According to DFT-r2SCAN, ZnGa$_{2}$STe$_{2}$Se [P1] (-1.6% biaxial strain in the (100) plane) has a static permittivity of 11. At the HSE06+D3(BJ) level, orthorhombic SiS2 [Ibam] shows a calculated smallest direct gap of 4.265 eV. At the PET-MAD-S 1.6+D3(BJ) (machine-learned potential) level, HfTiS4 [P-3m1] (+1.2% biaxial strain in the (0001) plane) shows a volume of 21 Å³ per atom. According to r2SCAN+rVV10, ordered Cd$_{0.6}$Zn$_{0.4}$Te [I-4m2] has an energy of formation of -0.5 eV per atom. At the DFT-PBEsol level, ordered Ga$_{0.375}$Al$_{0.625}$Sb [R3m] shows an energy of formation of -0.1 eV per atom. According to DFT (LDA), cubic perovskite BaSiO3 [Pm-3m] (remark: doubtful) has a hole mass (harmonic mean over directions) of 0.635 m_e. At the DFT (LDA) level, V3PdN [Pm-3m] shows a volume of 12 Å³ per atom. At the DFT (LDA) level, CdPbGe$_{2}$P$_{4}$ [I-4] (remark: doubtful: it includes the strain energy of another functional's geometry) shows an energy of mixing from CdGeP2 and PbGeP2 in the I-42d structure of 81.99 meV/atom. According to DFT-r2SCAN, ZnGa2Se3Te [P1] has a mean electronic relative permittivity of 7.331 and a long-wavelength refractive index (mean over directions) of 2.708. According to DFT-HSE06, ScAgNiSn [F-43m] has a volume of 17 Å³ per atom. At the OFR2 level, dititanium carbide (Ti$_{2}$C) [P-3m1] shows a volume of 13 Å³ per atom. At the DFT-PBEsol level, V$_{3}$Ru [Immm] shows an energy of formation of -0.3 eV per atom.